With r2SCAN+rVV10, we obtain for the cesium scandium uranium selenide CsScUSe$_5$ in Cmcm, orthorhombic a bulk modulus B$_0$ of 34 GPa.
Calculations on CoIr$_2$ intermetallic in P-3m1, trigonal with r2SCAN yield a bulk modulus B$_0$ of 312 GPa.
With r2SCAN, we obtain for LaY$_2$Ag$_4$Sn$_4$ intermetallic in Immm, orthorhombic a bulk modulus B$_0$ of 78 GPa.
With r2SCAN+U, we obtain for Fe$_3$CrSn$_2$(PO$_4$)$_6$ in R3, rhombohedral a bulk modulus B$_0$ of 110 GPa.
Calculations on the tantalum niobium boride TaNbB$_4$ in Immm, orthorhombic with r2SCAN yield a bulk modulus B$_0$ of 307 GPa.
Calculations on La2NiZnGe4 in Amm2 with r2SCAN yield a bulk modulus B$_0$ of 88 GPa.
With r2SCAN+U, we obtain for the barium lanthanum tungsten oxide Ba$_2$LaWO$_6$ in C2/m, monoclinic a bulk modulus B$_0$ of 131 GPa.
Calculations on C$_{16}$H$_{14}$CoN$_4$O$_2$S$_2$ in P-1, triclinic with r2SCAN+rVV10 yield a bulk modulus B$_0$ of 14 GPa.
With r2SCAN, we obtain for La4AgSiN in Cmcm a bulk modulus B$_0$ of 63 GPa.
With r2SCAN, we obtain for the scandium zirconium silicide ScZr$_2$Si$_2$ in P4/mbm, tetragonal a bulk modulus B$_0$ of 125 GPa.
With r2SCAN+U, we obtain for the silver cobalt ruthenium fluoride AgCoRuF$_6$ in P-31c, trigonal a bulk modulus B$_0$ of 56 GPa.
Calculations on BaLaMg$_{10}$ intermetallic in Pmmm, orthorhombic with r2SCAN yield a bulk modulus B$_0$ of 33 GPa.